DFT results

formula	space group	theory	heat of formation [eV atom⁻¹]
Cr2FeB2	Cmmm	r²SCAN	-0.28